First-principles data

* TaNb$_4$N$_5$ (Amm2, no. 38), biaxially strained by +1.5% in the (001) plane: PET-OMat-S (machine-learned potential) energy relative to the unstrained structure 10.93 meV atom⁻¹, average in-plane stress (tensile positive) 10.21 GPa
* In2AlN3 (Cmc21), +1% biaxial strain in the (001) plane: SevenNet-0 (machine-learned potential) energy relative to the unstrained structure 2.418 meV atom⁻¹, average in-plane stress (tensile positive) 2.716 GPa
* delafossite ScCuO$_2$ (R-3m, no. 166), +0.75% shear deformation between [11-20] and [1-100]: CHGNet 0.3.0 (machine-learned potential) energy relative to the unstrained structure 0.098 meV atom⁻¹, shearing stress (τ) 0.311 GPa
* Ge (Ia-3, no. 206), biaxially strained by -1% in the (111) plane: PET-OMat-S (machine-learned potential) energy relative to the unstrained structure 1.487 meV atom⁻¹, average in-plane stress (tensile positive) -1.136 GPa
* TiWO$_5$ (Amm2, no. 38), biaxially strained by +2.4% in the (001) plane: DFT (PBE) energy relative to the unstrained structure 21.94 meV atom⁻¹, average in-plane stress (tensile positive) 10.83 GPa
* CoNi$_3$Si$_8$ (Cmmm, no. 65), +3% biaxial strain in (001), no Poisson relaxation: MACE-MPA-0 (machine-learned potential) energy relative to the unstrained structure 25.32 meV atom⁻¹, average in-plane stress (tensile positive) 9.203 GPa
* ScTiN$_2$ (Pmmn, no. 59), -2% uniaxial strain parallel to [010]: PET-MAD-S 1.6 (machine-learned potential) energy relative to the unstrained structure 6.746 meV atom⁻¹, σ (uniaxial, tension positive) -10.54 GPa
* NbWCN (Pmma, no. 51), -4.5% biaxial strain in (001), no Poisson relaxation: PET-OMAD-S (machine-learned potential) energy relative to the unstrained structure 112.5 meV atom⁻¹, average in-plane stress (tensile positive) -42.88 GPa
* Sn$_4$Ge$_3$Si$_3$ (Imm2, no. 44), -1.5% uniaxial strain parallel to [001]: GFN1-xTB (tight binding) energy relative to the unstrained structure 0.914 meV atom⁻¹, σ (uniaxial, tension positive) -0.660 GPa
* SnSiGe$_2$ (Cm, no. 8), +1% uniaxial strain parallel to [100]: DFT (PBE) energy relative to the unstrained structure 0.855 meV atom⁻¹, σ (uniaxial, tension positive) 1.047 GPa
* Pb$_2$Sn$_4$SSe$_5$ (Cm, no. 8), -1.5% uniaxial strain parallel to [001]: SCAN energy relative to the unstrained structure 0.633 meV atom⁻¹, σ (uniaxial, tension positive) -0.443 GPa
* Sn$_2$Ge$_5$Si (P3m1, no. 156), +2.4% shear deformation between [0001] and [11-20]: GFN1-xTB (tight binding) energy relative to the unstrained structure 0.988 meV atom⁻¹, shearing stress (τ) 0.508 GPa